Calculated properties

Within r2SCAN+rVV10, a Pbcn Hf0.5Zr0.5O2 (010) slab in vacuum (6 cation layers) (orientation given in the axes of a 4.9 × 5.7 × 5.2 Å cell, Hf planes alternating with Zr planes, 1 H2O per surface, in-plane cell area 26 Å²) (remark: not checked against measurements; it may have no barrier to the lower form; sensitive to the arrangement of H; only metastable) is found to have a mean M–(μ_2-O) bond distance on the face with the higher vacuum energy level of 1.97 Å, an average Bader charge of O bonded to 2 cations at the surface with the higher vacuum level of -1.25 e, a mean M–(μ_3-O) bond distance on the face with the higher vacuum energy level of 2.11 Å, an average Bader charge of O bonded to 3 cations at the surface with the higher vacuum level of -1.34 e, a mean d(cation–OH) for OH bonded to 1 cation on the face with higher E_vac of 2.04 Å and a mean q_Bader of OH bound to 1 cation (face with higher E_vac) of -0.66 e.

an antipolar o-ZrO2 (010) film (Pbca, freestanding, 6 cation layers thick) (indexed with a = 10.1 Å, b = 5.3 Å, c = 5.1 Å, clean slab biaxially strained by +3%) was studied in r2SCAN+rVV10 (remark: not checked against measurements; it may have no barrier to the lower form; only metastable), where its mean bond distance from surface O to its 2 nearest-neighbor cations equals 1.97 Å, its ⟨q_Bader⟩ of surface O_2c equals -1.22 e, its mean bond distance from surface O to its 3 nearest-neighbor cations equals 2.12 Å, its ⟨q_Bader⟩ of surface O_3c equals -1.35 e, its mean bond distance from surface O to its 4 nearest-neighbor cations equals 2.22 Å and its ⟨q_Bader⟩ of surface O_4c equals -1.38 e.

Within r2SCAN+rVV10, a Pbcn HfO2 (111) slab in vacuum (5 cation layers) (indexing cell 4.9 Å × 5.7 Å × 5.2 Å, H2O uptake of 2 per 48 Å² per side) (remark: not checked against measurements) is found to have a mean bond distance from surface O to its 2 nearest-neighbor cations of 1.99 Å, a ⟨q_Bader⟩ of surface O_2c of -1.29 e, a mean bond distance from surface O to its 3 nearest-neighbor cations of 2.11 Å, a ⟨q_Bader⟩ of surface O_3c of -1.34 e, a ⟨M–OH⟩ bond length for surface OH on 1 metal center of 2.02 Å and an average Bader charge per surface OH with 1 cation neighbor of -0.67 e.

Within r2SCAN+rVV10, a free-standing (100)-oriented anatase TiO2 film (I41/amd, 4 cation layers thick) (clean surface) (remark: not checked against measurements) is found to have a mean bond distance from surface O to its 2 nearest-neighbor cations of 1.82 Å, a ⟨q_Bader⟩ of surface O_2c of -1.02 e, a mean bond distance from surface O to its 3 nearest-neighbor cations of 1.98 Å and a ⟨q_Bader⟩ of surface O_3c of -1.24 e.